{"compound": "thallium calcium bromide", "space_group": "Cmcm", "method": "DFT-r2SCAN", "net magnetic moment μ [μ_B/atom]": 0.00}
{"compound": "pyrochlore scandium disilicate", "space_group": "Fd-3m", "method": "r²SCAN+rVV10", "net magnetic moment μ [μ_B/atom]": 0.00}
{"compound": "Er₅Ge₃C", "space_group": "P6₃/mcm", "method": "DFT-r2SCAN", "remark": "4f moments left out", "net magnetic moment μ [μ_B/atom]": 0.00}
{"compound": "SnGaLa", "space_group": "Cmcm", "method": "r²SCAN+rVV10", "net magnetic moment μ [μ_B/atom]": 0.00}